{"compound": "Mg5Pd4As3", "space_group": "#215", "method": "r²SCAN", "calculated VBM–CBM gap [eV]": 0.0}
{"compound": "TeIBr", "space_group": "#62", "method": "r²SCAN", "I EFG Vzz [10²¹ V/m²]": 102.61, "asymmetry parameter of the electric field gradient at the iodine site": 0.01, "highest ¹²⁷I NQR frequency [MHz]": 512.1}
{"compound": "Na2BiSbS4", "space_group": "#37", "method": "r²SCAN", "minimum directional electron effective mass [m_e]": 0.34, "heaviest principal electron mass [m_e]": 2.80, "conduction-band density of states effective mass [m_e]": 0.82, "vertical energy gap from the conduction band edge to the next band up [eV]": 0.29, "minimum energy separation to the next conduction band for states near the CBM [eV]": 0.11, "mh* along the lightest direction [m_e]": 0.36}
{"compound": "sodalite-type LaB3C3", "method": "r²SCAN", "optical permittivity ε_opt": 10.83, "minimum optical phonon frequency at q = 0 [cm-1]": 130, "highest phonon frequency at Γ with the non-analytical term correction [cm-1]": 901}
{"compound": "ScTiTc2", "space_group": "#225", "method": "GGA-PBEsol", "V/N [Å3/atom]": 15}
{"compound": "NdEr2O3Br3", "space_group": "#164", "method": "r²SCAN", "V/N [Å3/atom]": 22}
{"compound": "Rh2GaAl", "space_group": "#123", "method": "GGA-PBEsol", "phonon-limited resistivity along the most conductive direction at 300 K [μΩ·cm]": 7.04, "ratio of the largest to the smallest principal resistivity": 1.21, "electrical resistivity of a square nanowire 8 nm wide at 300 K [μΩ·cm]": 34.6}
{"compound": "cubic ZrOS", "method": "r2SCAN+rVV10", "calculated VBM–CBM gap [eV]": 2.8}